DFT results

r²SCAN run on TiSi₂ in Fddd, V_Ti–Cl complex, Cl with 4 Ti and 6 Si neighbors, one Si leaving its site to form the antisite Si_Ti (remark: rough, from a coarse k-mesh) finished: relaxation volume = 7.4 Å³
r2SCAN with semicore states run on amorphous indium gallium zinc oxide with an atomic ratio of In:Ga:Zn = 2:1:1, O atom (bonded to 2 In and 2 Zn at 1.89 to 2.29 Å), quenched structure 5, no defects (remark: such values missed their lab check; a learned potential made the glass) finished: quadrupole coupling C_Q of ¹⁷O = 2.62 MHz
HISS run on Si vacancy near the Si₃N₄/Si(001) interface, depth 3.8 Å in Si (interface 2), site coordinated by 4 Si (remark: one site in one model; includes a wider rearrangement of the stack; not converged with the cell's size; the same calculation in HSE06 missed its lab check) finished: transition level above valence band of Si (+1/0) = 0.14 eV
rev-vdW-DF2 run on elementary step CH₃N* + * → CH₂N* + H* on Al₃Ti(110) with Al termination (remark: this method missed its lab check) finished: activation barrier from the adsorbed reactant = 1.07 eV
transition-state theory on optB88-vdW//r2SCAN+rVV10 run on NH₂/NH-terminated amorphous Si₃N₄ (4.3 NH₂/nm², 4.3 NH/nm²), reaction N-H* + WOCl4 → N-WOCl3* + HCl, lateral cell area 1.16 nm², under 10 Pa of gas (remark: r2SCAN+rVV10 missed its lab check on sticking probabilities; includes a surface proton's move; its edge-sharing tetrahedra may be unusually reactive; one patch of a glass that a learned potential made; the saddle may be that of another motion; the slab has a lower form) finished: Arrhenius activation energy of the reaction from the adsorbed state (250 °C) = 1.22 eV, log10 of the rate constant of the reaction from the adsorbed state in s⁻¹ (250 °C) = 3.9
optB88-vdW//r2SCAN+rVV10 run on amorphous SiO₂ surface with an OH density of 4.1 nm⁻², reaction O-H* + MoCl5 → O-MoCl4* + HCl at a full inhibitor layer of butyl(dimethylamino)dimethylsilane (bound by SiMe2(nBu)(NMe2) + H* → SiC6H15* + C2H7N; 2.1 per nm²), less one molecule per cell,, lateral cell area: 1.45 nm² (remark: not checked against measurements; one patch of a glass that a learned potential made; the slab has a lower form) finished: transition-state energy (relative to the separated reactants) = -0.17 eV, activation barrier (from the adsorbed state) = 0.74 eV, shift of the transition-state energy by the inhibitor (inhibited less uninhibited surface, each at its best site) = 0.45 eV, reaction energy (from the separated reactants to the adsorbed products) = -0.79 eV, reaction energy (from the separated reactants to the separated products) = -0.38 eV
RPBE//rev-vdW-DF2 run on cyclo[C(CCHO)CCHCHCH]_ads → cyclo[C(CCH)CCHCHCH]_ads + O_ads at the rhodium (211) surface (remark: not checked against measurements) finished: reaction energy (each species adsorbed separately) = -0.27 eV
PBE0-D3(BJ)//ωB97X-D3(BJ) run on pre-reaction complex of the gas-phase insertion SiH₂Cl₂ + SiH₂ → SiH₃SiHCl₂, singlet state (remark: not checked against measurements) finished: enthalpy at 298 K relative to the separated reactants = -48.9 kJ/mol